First-principles data

crystal  symmetry  case  theory  remark  result
zinc-blende CdTe  F-43m  P on Cd's site  DD-RSH-CAM  a lower state may be missing  zero-phonon line for hole capture in charge state 0 1.34 eV; d_FC (hole capture, initial charge state 0) 0.86 eV; mean phonon energy ħω for hole capture at q = 0 16 meV; lower-bound Huang-Rhys factor for capture of a hole by the defect with charge 0 54.5; ΔE_b (classical, nonradiative hole capture, q = 0) 0.07 eV
breaking of the Al-N bond in a cluster model of AlN, Al(OH)2(H2O)-NHAl(OH)2(H2O), on reaction with H2PO4⁻ in the aqueous phase  -  pathway with the entering group first bound to the metal, at 1 M etchant with 3 more explicit waters  ωB97M-V/SMD//B3LYP-D4  this method missed its lab check; includes the metal's uptake of water; the metal may hold too few waters; forms with a further bridge, which can be much lower, were left out  ΔG_TS1 relative to the sum of the isolated reactants (Al–O bond making, T = 25 °C) -2.6 kJ/mol; product-complex free energy at 25 °C, referenced to the free reactants -88.2 kJ/mol
diamond(111), with one H on each top C atom, after adsorbing 1.1 O per nm²  -  reaction O(g) → O(surface), simulation cell with a 0.88 nm² cross-section parallel to the surface  rev-vdW-DF2//r²SCAN+rVV10  r2SCAN+rVV10 missed its lab check on metals  integral reaction energy at this coverage, averaged from zero coverage -4.70 eV
initially bare Si(100), with buckled dimers (p(2×2)), then modified (added HF: 1.7 per nm²)  -  recoil ejection of SiF from the surface, kick along the outward normal to the group SiF as a whole, which has 3 Si-Si bonds to the surface and whose Si lies 1.50 Å below the highest atom, 1.18 nm² cell at 0 K, one trajectory after a recoil of 8.453 eV  r²SCAN molecular dynamics  -  PE gain (t = 8.8 fs) 0.94 eV; PE gain (t = 19.3 fs) 2.89 eV; PE gain (t = 31.3 fs) 4.51 eV; PE gain (t = 44.8 fs) 5.12 eV; PE gain (t = 61.3 fs) 5.45 eV; PE gain (t = 79.3 fs) 6.03 eV
F diffusion along the Σ11 (332)[1-10] symmetric tilt grain boundary in bcc Mo  -  -  RPBE  the same calculation in r2SCAN missed its lab check  diffusion barrier of interstitial F along [1-10] 1.89 eV; diffusion barrier of interstitial F along [11-3] 0.90 eV
Si vacancy near the Si2N2O/Si(001) interface  -  site with 4 bonded Si neighbours, 9.0 Å into Si from interface 2  r2SCAN  one site in one model; shallow levels aren't counted; the defect moves or rebonds away from this site; a broken-symmetry spin state  charge state of lowest formation energy with E_F at the silicon valence band edge 0.00 e; charge state of lowest formation energy at the Si conduction band minimum -2 e
Ti at the Σ11 (332)[1-10] symmetric tilt grain boundary of fcc Al  -  solute swapped for an Al atom 3.8 Å from the plane of the boundary, one per 1.12 nm² of boundary area  r2SCAN  this method missed its lab check; may depend on the cell's size  impurity segregation energy with respect to the substitutional position in bulk Al (negative = attractive) 0.03 eV
bare rutile TiO2(110)  -  C atom (in C5H7O2; bonded to 3 H and C; one of 2 alike) of reacted acetylacetone (enol) (split into C5H7O2 (on Ti) and H (on O)), coverage 0.87 per nm²  r²SCAN ΔSCF on r²SCAN+rVV10 geometries  not checked against measurements; other products may be lower  C 1s BE shift relative to the free Hacac molecule (C bonded to 3 H and C), 2-atom average -0.19 eV; initial-state part of the C 1s shift (relative to C bonded to 3 H and C in gaseous Hacac, a mean over 2 such atoms) 1.15 eV; final-state (screening) part of the C 1s shift (relative to C bonded to 3 H and C in gaseous Hacac, a mean over 2 such atoms) -1.34 eV
α-Al2O3  -  C_Al–La_Al pair, minimum-energy configuration at every charge state  DD-r²SCAN  the supercell may bias an open shell's anisotropy; not checked against measurements  strain derivative of the defect formation energy, dE_f/dε, for biaxial tension in the (001) plane, q = +2, E_F at the VBM -284 meV/%; lowest slope of formation energy vs. tensile strain among defect orientations, uniaxial stress along [100], charge +2, Fermi level at the valence band maximum -140 meV/%; max. dE_f/dε over orientations (uniaxial stress ∥ [100], tensile ε > 0, q = +2, E_F = E_VBM) -32 meV/%
fluorinated monoclinic HfO2(-111), with 18.3 F per nm²  -  N atom (bonded to 2 C and Zr, and to Hf of the surface; one of 2 alike) of intact adsorbed Zr(NMe2)4, coverage 0.76 per nm²  r²SCAN+rVV10  the surface is metastable, as it has a lower form; a bond of the surface opens  minimum N–C bond length 1.47 angstrom; longest N–C bond length 1.48 angstrom; length of the N–Zr bond 2.29 angstrom; interatomic distance of the N-Hf bond (adsorbate to substrate) 2.37 angstrom; height relative to the topmost heavy atom of the surface before adsorption 0.7 angstrom
amorphous InGaZnO_x (In/Ga/Zn molar ratio 5/1/6)  -  O atom (bonded to 2 In and 2 Zn; 3.52 Å from the defect) at an O vacancy with one H 2.4 Å away (charge -1; as H on metal; the missing O was bonded to 1 In and 2 Zn; the metals nearest to the vacant site are Zn at 1.5 Å, Zn at 1.6 Å, In at 2.4 Å, Zn at 2.8 Å and Zn at 2.9 Å)  r2SCAN  not checked against measurements; a learned potential made the glass; it may ionize in a larger cell; metals trap two of the electrons, and in HSE06 such forms are almost never as stable as charge +1; without the cell's charged background, about 0.2 eV higher per unit of positive charge; with the core hole its sign may differ  initial-state contribution to the O 1s binding energy shift from the average over O atoms in the defect-free film -0.27 eV; change in the atom's initial-state O 1s binding energy on introducing the defect -0.32 eV
hexagonal Ti2AlC  P63/mmc, hexagonal  bound P–vacancy pair, with the vacancy on the Ti site,, P coordinated by 5 Ti and 7 Al, one Al displaced from its lattice site onto the Ti sublattice  r2SCAN  not checked against measurements; the lone vacancy reconstructs, with one Al atom moved from its own site to a site of Ti  vacancy trapping energy of interstitial phosphorus neglecting zero-point energy (positive when trapping is favorable) 2.82 eV; binding energy E_b between the vacancy and the P interstitial (zero-point vibrations included, positive if binding is favourable) 2.85 eV